Simulation summary

r2SCAN meta-GGA run on rhombohedral MgS3Te2Zn4 (R3m) finished: CBM effective mass = 0.18 m₀
GGA-PBEsol run on Sr3PbTe4 (P4/mmm) finished: CBM effective mass = 0.16 m₀
DFT-LDA run on orthorhombic ClCsF2 (Pnnm) (remark: doubtful) finished: CBM effective mass = 2.51 m₀
r2SCAN meta-GGA run on tetragonal BeCd4S5 (I-4) finished: CBM effective mass = 0.19 m₀
rVV10 run on NbSe2Cl2 (P-1), sheet, 2 layers finished: CBM effective mass = 5.20 m₀
MS2 run on Cu2Al2Se2TeS (P1) finished: CBM effective mass = 0.20 m₀
r2SCAN meta-GGA run on monoclinic C4Cu4N4SSe3 (Cm) (remark: doubtful) finished: CBM effective mass = 1.02 m₀
r2SCAN meta-GGA run on monoclinic O16Sn5Ti3 (C2) (remark: doubtful) finished: CBM effective mass = 0.87 m₀
HSEsol+SOC run on trigonal Al2BaO8Ti2 (P-3) finished: CBM effective mass = 0.63 m₀
r2SCAN meta-GGA run on orthorhombic ClCs2CuI5Mn (Fmm2) finished: CBM effective mass = 0.81 m₀
rev-vdW-DF2 run on orthorhombic B3N2P (Cmcm) finished: CBM effective mass = 0.48 m₀
GGA-PBEsol run on monoclinic CdSe2Te3Zn4 (Cm) finished: CBM effective mass = 0.08 m₀
GGA-PBEsol run on monoclinic Cl5FRb3Rh (Cm) (remark: doubtful) finished: CBM effective mass = 1.89 m₀
GGA-PBEsol run on Sr2P2O7 (C2/m) finished: CBM effective mass = 0.49 m₀
r2SCAN meta-GGA run on Al3Ga2N3As2 (C2) (remark: doubtful) finished: CBM effective mass = 0.16 m₀
TASK run on rhombohedral NiO2 (R-3m), isolated sheet, 2 ML finished: CBM effective mass = 1.00 m₀
r2SCAN+rVV10 run on tetragonal BiNbO4 (I4_1/a) finished: CBM effective mass = 1.00 m₀
HISS run on rhombohedral CsGd4Rb3Se8 (R-3m) finished: CBM effective mass = 0.48 m₀
MS1 run on cubic BaHf2O6Pb (Fm-3m) finished: CBM effective mass = 0.37 m₀
mBEEF run on orthorhombic Ag2GeS4Sr (I222) finished: CBM effective mass = 0.27 m₀
r2SCAN meta-GGA run on orthorhombic AsGa2P (Pmc2_1) finished: CBM effective mass = 0.17 m₀
r2SCAN+D3(BJ) run on monoclinic I4LiSc (C2/m), isolated sheet, 4 ML (remark: doubtful) finished: CBM effective mass = 0.83 m₀
SOGGA run on trigonal F6LiRbSn (P312) finished: CBM effective mass = 0.75 m₀
GGA-PBEsol run on monoclinic Be2SSe4Zn3 (Cm) finished: CBM effective mass = 0.17 m₀
PBEsol+U run on triclinic Mo3Os2Te8W (P1) finished: CBM effective mass = 0.76 m₀
DFT-LDA run on cubic BaO6SnSrTi (F-43m) (remark: doubtful) finished: CBM effective mass = 3.10 m₀
r2SCAN meta-GGA run on cubic AlCoTiV (F-43m) (remark: doubtful) finished: CBM effective mass = 2.28 m₀
PBEsol+D3 run on CuCd2GaTe4 (I-42m) finished: CBM effective mass = 0.04 m₀
rVV10 run on WO2Cl2 (Cc), sheet, 3 layers finished: CBM effective mass = 0.52 m₀
TASK run on Li2SiS3 (Cmc21) finished: CBM effective mass = 0.72 m₀
GGA-PBEsol run on tetragonal AgCd2GaSe4 (I-42m) finished: CBM effective mass = 0.04 m₀
WC run on monoclinic AgAlSTe (Cc) finished: CBM effective mass = 0.16 m₀